Calculated properties

compound & symmetry & system & method & remark & substitution energy [eV] \\
\hline
AuSnSb & R3 & platinum at the gold position (site 1 of 3), 1 out of 12 & HSE06 hybrid DFT & - & -1.1 \\
alpha-Zn3V2O8 & - & mercury at the zinc position (site 2 of 2), 1 out of 6 & r2SCAN meta-GGA & - & 3.3 \\
LaRh2CoB & P2/m & iron at the cobalt position, 1 out of 6 & DFT (PBEsol) & - & 0.4 \\
C15 LaRh2 & Fd-3m & gold at the rhodium position, 1 out of 16 & DFT-LDA & doubtful: it includes the strain energy of another functional's geometry & -0.2 \\
Ni3Ti-type TiPd3 & - & gold at the titanium position (site 2 of 2), 1 out of 12 & HSE06 hybrid DFT & doubtful: it includes the strain energy of another functional's geometry & 1.6 \\
HfSe3 & - & sulfur at the selenium position (3-fold site) in a sheet, 1 out of 48 & PET-OMAD-S (machine-learned potential) & - & -0.2 \\
Zr3Ir4 & R-3 & platinum at the iridium position (14-fold site), 1 out of 16 & HSE06 hybrid DFT & doubtful: it includes the strain energy of another functional's geometry & -0.7 \\
AuIn & P63/mmc & mercury at the indium position, 1 out of 16 & r2SCAN meta-GGA & - & 0.6 \\
Ag5Cu & Amm2 & platinum at the copper position, 1 out of 6 & MACE-MPA-0 (machine-learned potential) & - & -0.4 \\
wolframite-type ScTaO4 & P2/c & hafnium at the scandium position, 1 out of 4 & r2SCAN meta-GGA & doubtful & 1.9 \\
Al6P5Sb & P3m1 & selenium at the phosphorus position (site 5 of 5), 1 out of 15 & SevenNet-l3i5 (machine-learned potential) & - & -0.2 \\
MgO2 & Pa-3 & Br substituting for O, 1 in 32 & HSE06 hybrid DFT & doubtful: it includes the strain energy of another functional's geometry & 3.9 \\